DFT results

| Compound | Symmetry | System | Functional | Remark | Result |
|---|---|---|---|---|---|
| clean Si0.25Ge0.75(001)-2×1 | - | band of the symmetric Si-Cl stretch of Cl bonded to Si (mixed with the Si-Si stretch of SiH bonded to two Cl and Si; one mode per cell) at the reacting site after the step SiH2Cl2(g) → SiHCl2* + H* (at the two atoms of one dimer (bare Si and bare Si)), 2.5 nm² surface cell | PBEsol | the product may have lower forms | harmonic frequency 521 cm^-1 |
| LuSi (lutetium monosilicide) | No. 63 | substitutional C impurity at the Si site | RPBE + defect scattering theory | not checked against measurements; another form has nearly the same energy | direction-averaged residual resistivity per atomic percent in the dilute limit 20.4 μΩ cm per at.% |
| GaAs (gallium monoarsenide) | No. 216 | ordered substitutional alloy with Sb occupying 1/8 of the As sites, neutral Ga8As7Sb supercell, space group F-43m, (111)[11-2] shear, all other stress components relaxed | r2SCAN | - | deformation energy (21% strain in shear) 95.7 meV per atom; deformation energy (24.5% strain in shear) 124.1 meV per atom; deformation energy (28% strain in shear) 154.0 meV per atom; deformation energy (31.5% strain in shear) 184.8 meV per atom; deformation energy (35% strain in shear) 215.7 meV per atom; deformation energy (38.5% strain in shear) 246.1 meV per atom |
| the reaction SiH2SiH2* → 2 SiH2* on Si-terminated Mo5Si3(110) | - | - | harmonic transition-state theory on r²SCAN+rVV10//rev-vdW-DF2 | the same calculation in rev-vdW-DF2 missed its lab check on barriers; the saddle has no imaginary mode on a rigid slab | 200 °C forward rate constant, log10(k/s⁻¹) 10.5; 300 °C forward rate constant, log10(k/s⁻¹) 10.8; 400 °C forward rate constant, log10(k/s⁻¹) 11.1; lg(k_rev/s⁻¹) at 300 °C, site-normalised, unit coverages 9.9 |
| wurtzite gallium mononitride | No. 186 | substitutional Zn impurity at the Ga site, minimum-energy configuration at every charge state | HSE06 | not checked against measurements | hydrostatic strain-induced shift in formation energy for charge state q = 0 at ΔV/V = -1.5% 39 meV; hydrostatic strain-induced shift in formation energy for charge state q = 0 at ΔV/V = +1.5% -44 meV; ΔE_form (-2% biaxial strain, (001) plane, q = 0) 2 meV; ΔE_form (+2% biaxial strain, (001) plane, q = 0) -80 meV; strain-induced shift in formation energy for the lowest-energy defect orientation, uniaxial stress along [100], -1% strain, q = 0 -19 meV; strain-induced shift in formation energy for the lowest-energy defect orientation, uniaxial stress along [100], +1% strain, q = 0 -36 meV |
| gas-phase conversion of ZrF4 to Zr(NH2NH)F3 via protonolysis by N2H4 with release of HF | - | - | PW6B95-D3(BJ)//ωB97X-D3(BJ) | the same calculation in ωB97M-V missed its lab check on activation energies; the saddle lies below the separated products | enthalpy of activation at 298 K (singlet pathway, from separated reactants) 34.5 kJ mol⁻¹ |
| surface reaction SiH2Cl2* → SiHCl2* + H* on the Ni-terminated δ-Ni2Si(100) surface (axes b < a < c) | - | - | rev-vdW-DF2 | not checked against measurements | reaction energy with each species adsorbed separately -0.21 eV |
| amorphous mixed oxide of indium, gallium and zinc in the atomic proportions 1:1:4 | - | Zn atom (bonded to 4 O and 1 H; to 4 O without the defect; 2.17 Å from the defect) at interstitial H (charge -1; as H on metal; nearest metals Zn at 1.7 Å, Zn at 1.8 Å, Zn at 2.2 Å, Zn at 2.7 Å and Zn at 2.9 Å) | r2SCAN | not checked against measurements; a learned potential made the glass; usually not the lowest form at this charge; without the cell's charged background, about 0.2 eV higher per unit of positive charge; with the core hole its sign may differ | initial-state Zn 1s core-level binding energy shift relative to the Zn average in the defect-free film 0.23 eV; initial-state chemical shift of the Zn 1s XPS binding energy from the same atom's defect-free value -0.07 eV |
| V_O defect in the interface region of a-Al2O3 on a-InGaZn4O7 | - | 0.4 Å from interface 2 in a-Al2O3, coordinated by 2 Al and 1 In | TASK | one site in one model; a metastable level in HSE06; the same calculation in HSE06 missed its lab check | ε(+1/0) − E_VBM, a-InGaZn4O7 1.38 eV |
| gaseous AsH(iPr)⁻ | - | singlet, anion of: hydrido(isopropyl)arsenic | ωB97X-D3(BJ) | - | Hirshfeld partial charge on arsenic -0.54 e; Hirshfeld charge on the terminal H atom bonded to the central As -0.09 e; Hirshfeld (stockholder) charge of the propan-2-yl group -0.36 e |
| the gas-phase protolysis Ir(CH2CHCH2)(CO)3 + CH3OH → Ir(CH3O)(CO)3 + CH3CHCH2 | - | - | ωB97X-D3(BJ) | - | ΔS‡(298 K, 1 bar) relative to separated reactants on the singlet surface -167.9 J/(mol K); change in zero-point energy on going from the free reactants to the singlet transition state -7.7 kJ mol⁻¹ |
| B-substituted AlN in the layered hexagonal phase, kept flat, with B at 16.7% cation-site occupancy | - | in-plane lattice fixed to that of wurtzite (0001) at -2% biaxial strain, one Al40B8N48 special quasirandom structure | r2SCAN | not checked against measurements | a-axis lattice constant 2.961 Å; unit-cell edge c 5.138 Å |